Simulation summary

compound  space group  case  method  remark  result
(010)-oriented Ge₂N₂O surface  Cc  5.4 Å film  PBEsol  -  ionization potential 6.79 eV
Na2MgPb  P63/mmc  (10-10) surface, 17.8 Å film  TPSS  -  work function 3.31 eV
BeZn₂S₂Te  Imm2  neutral Te on the S site (Te_S) (next to 4 Zn), 30-atom cell  PBE  -  average nearest-neighbor outward relaxation at the defect site 0.222 Å; maximum displacement of a host atom from its unrelaxed position 0.259 Å
(001)-oriented scheelite-type PbWO₄ surface  -  9.2 Å film  PET-OMAD-S (machine-learned potential)  -  surface energy 0.30 J/m²
(112̄0)-oriented InAlZnO₄ surface  R3m  8.2 Å film  PBE+D3  -  electron affinity 4.49 eV
α-quartz GeO₂  P3₂21  N substituting for O (N_O), 16.7% N  mBJ  -  calculated energy gap between occupied and unoccupied states 4.414 eV
(001)-oriented B1 ScN surface  -  9.0 Å film  PBE  doubtful: it includes the strain energy of another functional's geometry  surface energy 1.24 J/m²
MgZnO2  C2/m  (100) surface, 12.9 Å film  AM05  doubtful: it includes the strain energy of another functional's geometry  surface energy 1.05 J/m²
ordered SnS₀.₅Te₀.₅  R3̄m  -  PBEsol  -  lattice parameter along the a axis 4.258 Å; unit cell dimension c 20.62 Å
RbPb₂PBr₂  P6̄m2  Ge substituting for P (Ge_P), 1 in 4  HSE06  doubtful  total magnetization of the cell 0.500 μB; max. atomic spin moment ms 0.120 μB
(110)-oriented BiTaO₄ surface  I4₁/amd  5.3 Å film  SevenNet-0 (machine-learned potential)  -  surface energy 0.53 J/m²
TiSn₃S₇Se  Cm  neutral native S interstitial (Sᵢ), 24-atom cell  PBEsol0  -  calculated largest eigenvalue gap in the neighborhood of the Fermi level 1.718 eV; calculated energy gap between occupied and unoccupied states 1.718 eV